When Cl_O in orthorhombic LiTaO₃ (#62) (Wyckoff 8d, x = 0.2, y = 0.6, z = 0.71, optimal growth conditions for forming this defect) is calculated with r2SCAN with HSE06 band edges (remark: further charges may be stable), the defect formation energy at mid-gap is 0.97 eV.
When Ti on Al's site in delafossite AgAlO2 (R-3m) (in equilibrium with the phases into which the crystal would decompose) is calculated with r2SCAN with HSE06 band edges (remark: further charges may be stable), the defect formation energy at mid-gap is 0.89 eV.
We ran r2SCAN with HSE06 band edges on Scᵢ in trigonal Y₂ScN₃ (#164) (in the growth environment that most promotes this defect) (remark: further charges may be stable) and found that its defect formation energy at mid-gap is 1.78 eV.
When Mn_Cu in tetragonal AgCuIn₂S₄ (#121) (in the growth environment that most promotes this defect) is calculated with r2SCAN with HSE06 band edges (remark: further charges may be stable), the defect formation energy at mid-gap is 0.07 eV.